Simulation summary

When electron transport in ScPSe2S2 [P-1, no. 2] is calculated with r2SCAN with spin–orbit coupling, the maximum S²σ/τ at 300 K is 7.7 ×10¹⁰ W/(m K² s), the maximum S²σ/τ at 600 K is 15 ×10¹⁰ W/(m K² s) and the maximum S²σ/τ at 900 K is 21 ×10¹⁰ W/(m K² s).
We ran HSE06 with spin–orbit coupling on hole transport in chalcopyrite In0.5Ga0.5P and found that its maximum S²σ/τ at 300 K is 13 ×10¹⁰ W/(m K² s), its maximum S²σ/τ at 600 K is 41 ×10¹⁰ W/(m K² s) and its maximum S²σ/τ at 900 K is 74 ×10¹⁰ W/(m K² s).
We ran HSE06 with spin–orbit coupling on hole transport in ordered HfSe0.5S1.5 [P-3m1, no. 164] and found that its maximum S²σ/τ at 300 K is 13 ×10¹⁰ W/(m K² s), its maximum S²σ/τ at 600 K is 31 ×10¹⁰ W/(m K² s) and its maximum S²σ/τ at 900 K is 48 ×10¹⁰ W/(m K² s).
We ran r2SCAN with spin–orbit coupling on hole transport in layered perovskite NaYTiO4 [Pbcm, no. 57] and found that its maximum S²σ/τ at 300 K is 4.7 ×10¹⁰ W/(m K² s), its maximum S²σ/τ at 600 K is 18 ×10¹⁰ W/(m K² s) and its maximum S²σ/τ at 900 K is 25 ×10¹⁰ W/(m K² s).
We ran r2SCAN with spin–orbit coupling on hole transport in AgRhGeS4 [Imma, no. 74] (remark: The undoped crystal's own electrons and holes change the coefficient by 10 μV/K or more up to 10¹⁹ per cm³ at 900 K, and the second set's often at heavier doping and lower temperature too. Those values hang on the gap, and on giving electrons and holes the same relaxation time. r2SCAN usually makes a gap too narrow. HSE06 gives these bands a gap of 1.52 eV) and found that its highest power factor normalised by the relaxation time at 300 K with a Seebeck coefficient of magnitude no less than 100 microvolts per K is 12 ×10¹⁰ W/(m K² s).
When electron transport in antiperovskite Sr3SbN [Pm-3m, no. 221] is calculated with HSE06 with spin–orbit coupling, the maximum S²σ/τ at 300 K is 4.7 ×10¹⁰ W/(m K² s), the maximum S²σ/τ at 600 K is 13 ×10¹⁰ W/(m K² s) and the maximum S²σ/τ at 900 K is 23 ×10¹⁰ W/(m K² s).
We ran r2SCAN with spin–orbit coupling on hole transport in AgCd2GaSe4 [Pm, no. 6] (remark: The undoped crystal's own electrons and holes change the coefficient by 10 μV/K or more up to 10²⁰ per cm³ at 300 K, up to 10²⁰ at 600 K and up to 10²⁰ at 900 K, and the second set's often at heavier doping and lower temperature too. Those values, of which some even have their sign reversed, hang on the gap, and on giving electrons and holes the same relaxation time. r2SCAN usually makes a gap too narrow. HSE06 gives these bands a gap of 0.02 eV) and found that its highest power factor normalised by the relaxation time at 600 K with a Seebeck coefficient of magnitude no less than 100 microvolts per K is 16 ×10¹⁰ W/(m K² s).
We ran HSE06 with spin–orbit coupling on electron transport in Sn2SiS4 [P2_1/c, no. 14] and found that its maximum S²σ/τ at 300 K is 14 ×10¹⁰ W/(m K² s), its maximum S²σ/τ at 600 K is 31 ×10¹⁰ W/(m K² s) and its maximum S²σ/τ at 900 K is 40 ×10¹⁰ W/(m K² s).
When electrons in RuGa3 [P42/mnm] is calculated with HSE06 with spin–orbit coupling, the maximum S²σ/τ at 300 K is 8.2 ×10¹⁰ W/(m K² s), the maximum S²σ/τ at 600 K is 22 ×10¹⁰ W/(m K² s) and the maximum S²σ/τ at 900 K is 33 ×10¹⁰ W/(m K² s).
When electron transport in Sm3GaC [Pm-3m, no. 221] is calculated with r2SCAN with spin–orbit coupling (remark: The undoped crystal's own electrons and holes change the coefficient by 10 μV/K or more up to 10²¹ per cm³ at 300 K, up to 10²¹ at 600 K and up to 10²¹ at 900 K, and the second set's often at heavier doping and lower temperature too. Those values, of which some even have their sign reversed, hang on the overlap, and on giving electrons and holes the same relaxation time. r2SCAN can close a real gap), the maximum S²σ/τ at 300 K is 8.0 ×10¹⁰ W/(m K² s), the maximum S²σ/τ at 600 K is 13 ×10¹⁰ W/(m K² s) and the maximum S²σ/τ at 900 K is 9.5 ×10¹⁰ W/(m K² s).
We ran r2SCAN with spin–orbit coupling on electrons in BaCeO3 [Imma] (remark: The electrons are so heavy that they may hop rather than move in bands, which the calculation assumes) and found that its maximum S²σ/τ at 300 K is 1.3 ×10¹⁰ W/(m K² s), its maximum S²σ/τ at 600 K is 2.3 ×10¹⁰ W/(m K² s) and its maximum S²σ/τ at 900 K is 3.7 ×10¹⁰ W/(m K² s).
We ran r2SCAN with spin–orbit coupling on electrons in CuInP2Se6 [P-31c] (remark: The undoped crystal's own electrons and holes change the coefficient by 10 μV/K or more up to 10¹⁸ per cm³ at 600 K and up to 10¹⁹ at 900 K, and the second set's often at heavier doping and lower temperature too. Those values hang on the gap, and on giving electrons and holes the same relaxation time. r2SCAN usually makes a gap too narrow. HSE06 gives these bands a gap of 1.22 eV) and found that its maximum S²σ/τ at 300 K is 4.0 ×10¹⁰ W/(m K² s), its maximum S²σ/τ at 600 K is 13 ×10¹⁰ W/(m K² s) and its maximum S²σ/τ at 900 K is 23 ×10¹⁰ W/(m K² s).
We ran HSE06 with spin–orbit coupling on electron transport in lithium hexafluorosilicate [P321, no. 150] and found that its maximum S²σ/τ at 300 K is 3.4 ×10¹⁰ W/(m K² s), its maximum S²σ/τ at 600 K is 9.8 ×10¹⁰ W/(m K² s) and its maximum S²σ/τ at 900 K is 19 ×10¹⁰ W/(m K² s).
When electron transport in Ge2S3 [Pnma, no. 62] is calculated with r2SCAN with spin–orbit coupling (remark: The undoped crystal's own electrons and holes change the coefficient by 10 μV/K or more up to 10¹⁸ per cm³ at 600 K and up to 10¹⁹ at 900 K, and the second set's often at heavier doping and lower temperature too. Those values hang on the gap, and on giving electrons and holes the same relaxation time. r2SCAN usually makes a gap too narrow. HSE06 gives these bands a gap of 0.99 eV), the maximum S²σ/τ at 300 K is 21 ×10¹⁰ W/(m K² s), the maximum S²σ/τ at 600 K is 42 ×10¹⁰ W/(m K² s) and the maximum S²σ/τ at 900 K is 57 ×10¹⁰ W/(m K² s).
We ran r2SCAN with spin–orbit coupling on hole transport in C12H12CdN12 [P-1, no. 2] (remark: The holes are so heavy that they may hop rather than move in bands, which the calculation assumes) and found that its maximum S²σ/τ at 300 K is 2.2 ×10¹⁰ W/(m K² s), its maximum S²σ/τ at 600 K is 3.9 ×10¹⁰ W/(m K² s) and its maximum S²σ/τ at 900 K is 4.8 ×10¹⁰ W/(m K² s).
When electron transport in 6R-calcium digermanide [R-3m, no. 166] is calculated with HSE06 with spin–orbit coupling, the maximum S²σ/τ at 300 K is 15 ×10¹⁰ W/(m K² s), the maximum S²σ/τ at 600 K is 53 ×10¹⁰ W/(m K² s) and the maximum S²σ/τ at 900 K is 96 ×10¹⁰ W/(m K² s).
When hole transport in Mg2CdO3 [P-3m1, no. 164] is calculated with HSE06 with spin–orbit coupling, the maximum S²σ/τ at 300 K is 65 ×10¹⁰ W/(m K² s), the maximum S²σ/τ at 600 K is 100 ×10¹⁰ W/(m K² s) and the maximum S²σ/τ at 900 K is 120 ×10¹⁰ W/(m K² s).
We ran HSE06 with spin–orbit coupling on electron transport in Ca2Bi2O7 [Imma, no. 74] and found that its maximum S²σ/τ at 300 K is 2.2 ×10¹⁰ W/(m K² s), its maximum S²σ/τ at 600 K is 6.2 ×10¹⁰ W/(m K² s) and its maximum S²σ/τ at 900 K is 11 ×10¹⁰ W/(m K² s).
When holes in Zn3Mo2O9 [P21/m] is calculated with r2SCAN with spin–orbit coupling, the maximum S²σ/τ at 300 K is 7.1 ×10¹⁰ W/(m K² s), the maximum S²σ/τ at 600 K is 12 ×10¹⁰ W/(m K² s) and the maximum S²σ/τ at 900 K is 15 ×10¹⁰ W/(m K² s).
We ran r2SCAN with spin–orbit coupling on holes in C5H8LiNO4 [P1] (remark: The holes are so heavy that they may hop rather than move in bands, which the calculation assumes) and found that its maximum S²σ/τ at 300 K is 8.0 ×10¹⁰ W/(m K² s), its maximum S²σ/τ at 600 K is 8.0 ×10¹⁰ W/(m K² s) and its maximum S²σ/τ at 900 K is 7.3 ×10¹⁰ W/(m K² s).
When hole transport in CuVO4 [Imma, no. 74] is calculated with HSE06 with spin–orbit coupling, the maximum S²σ/τ at 300 K is 9.0 ×10¹⁰ W/(m K² s), the maximum S²σ/τ at 600 K is 29 ×10¹⁰ W/(m K² s) and the maximum S²σ/τ at 900 K is 45 ×10¹⁰ W/(m K² s).
When electron transport in powellite (calcium molybdate) is calculated with HSE06 with spin–orbit coupling, the maximum S²σ/τ at 300 K is 6.5 ×10¹⁰ W/(m K² s), the maximum S²σ/τ at 600 K is 13 ×10¹⁰ W/(m K² s) and the maximum S²σ/τ at 900 K is 17 ×10¹⁰ W/(m K² s).
We ran HSE06 with spin–orbit coupling on electrons in Mg4B6O12S [I-43m] and found that its maximum S²σ/τ at 300 K is 2.9 ×10¹⁰ W/(m K² s), its maximum S²σ/τ at 600 K is 8.0 ×10¹⁰ W/(m K² s) and its maximum S²σ/τ at 900 K is 14 ×10¹⁰ W/(m K² s).
When electrons in CaTa2O6 [Pnma] is calculated with HSE06 with spin–orbit coupling, the maximum S²σ/τ at 300 K is 8.4 ×10¹⁰ W/(m K² s), the maximum S²σ/τ at 600 K is 24 ×10¹⁰ W/(m K² s) and the maximum S²σ/τ at 900 K is 38 ×10¹⁰ W/(m K² s).
We ran HSE06 with spin–orbit coupling on hole transport in strontium hexafluoroaurate [P-4m2, no. 115] (remark: The holes are so heavy that they may hop rather than move in bands, which the calculation assumes) and found that its maximum S²σ/τ at 300 K is 9.3 ×10¹⁰ W/(m K² s), its maximum S²σ/τ at 600 K is 14 ×10¹⁰ W/(m K² s) and its maximum S²σ/τ at 900 K is 14 ×10¹⁰ W/(m K² s).
We ran HSE06 with spin–orbit coupling on electrons in Bi2Sb2S3 [R-3m] and found that its highest power factor normalised by the relaxation time at 300 K with a Seebeck coefficient of magnitude no less than 100 microvolts per K is 9.9 ×10¹⁰ W/(m K² s).
We ran HSE06 with spin–orbit coupling on electrons in Sr2ScInS5 [Cmc21] and found that its maximum S²σ/τ at 300 K is 4.7 ×10¹⁰ W/(m K² s), its maximum S²σ/τ at 600 K is 14 ×10¹⁰ W/(m K² s) and its maximum S²σ/τ at 900 K is 23 ×10¹⁰ W/(m K² s).
We ran r2SCAN with spin–orbit coupling on hole transport in ScAl(BO3)2 [R-3, no. 148] and found that its maximum S²σ/τ at 300 K is 21 ×10¹⁰ W/(m K² s), its maximum S²σ/τ at 600 K is 49 ×10¹⁰ W/(m K² s) and its maximum S²σ/τ at 900 K is 58 ×10¹⁰ W/(m K² s).
We ran HSE06 with spin–orbit coupling on hole transport in Tl2GeS3 [P-1, no. 2] and found that its maximum S²σ/τ at 300 K is 12 ×10¹⁰ W/(m K² s), its maximum S²σ/τ at 600 K is 30 ×10¹⁰ W/(m K² s) and its maximum S²σ/τ at 900 K is 45 ×10¹⁰ W/(m K² s).
We ran r2SCAN with spin–orbit coupling on holes in Hg2GeSiP4 [I-4] (remark: The undoped crystal's own electrons and holes change the coefficient by 10 μV/K or more up to 10¹⁸ per cm³ at 900 K, and the second set's often at heavier doping and lower temperature too. Those values hang on the gap, and on giving electrons and holes the same relaxation time. r2SCAN usually makes a gap too narrow. HSE06 gives these bands a gap of 1.43 eV) and found that its highest power factor normalised by the relaxation time at 300 K with a Seebeck coefficient of magnitude no less than 100 microvolts per K is 11 ×10¹⁰ W/(m K² s).
When electron transport in Sn2Te5 [C2/m, no. 12] is calculated with HSE06 with spin–orbit coupling, the highest power factor normalised by the relaxation time at 300 K with a Seebeck coefficient of magnitude no less than 100 microvolts per K is 2.3 ×10¹⁰ W/(m K² s) and the highest power factor normalised by the relaxation time at 600 K with a Seebeck coefficient of magnitude no less than 100 microvolts per K is 35 ×10¹⁰ W/(m K² s).
We ran HSE06 with spin–orbit coupling on electron transport in gallium oxide [Pbcn, no. 60] and found that its maximum S²σ/τ at 300 K is 2.1 ×10¹⁰ W/(m K² s), its maximum S²σ/τ at 600 K is 5.7 ×10¹⁰ W/(m K² s) and its maximum S²σ/τ at 900 K is 10 ×10¹⁰ W/(m K² s).